Computed values

| Compound | Case | Method | Remark | Shift of the top interface's electron barrier from the stoichiometric interface's [eV] |
|---|---|---|---|---|
| ferroelectric Pca2_1 Hf$_{0.5}$Zr$_{0.5}$O$_2$(001) film sandwiched between Mo(110) electrodes under short-circuit conditions | 8 cation planes thick, ordered alloy, bcc Mo strained to fit the film, single domain, polarization counted from cubic fluorite, with In in place of all the outermost cations and 1/2 O removed for each outermost cation at its top interface, polarized toward the top interface | LDA on r²SCAN+rVV10 geometries | not checked against measurements; an interface reacted | 0.76 |